Simulation summary

We ran HSE06 on r2SCAN geometries on a Ga atom (bonded to 4 O; 2.85 Å from the defect) at an O vacancy holding one H (charge +1; as H on metal; the missing O was bonded to 2 Ga and 1 Zn; nearest metals Ga at 1.8 Å, Zn at 2.0 Å, Ga at 2.8 Å, Zn at 3.2 Å and In at 3.3 Å) in amorphous InGaZnO4 (a-InGaZnO4) (remark: such values missed their lab check; a learned potential made the glass) and found that its ⁷¹Ga QCC (C_Q) is -24.9 MHz.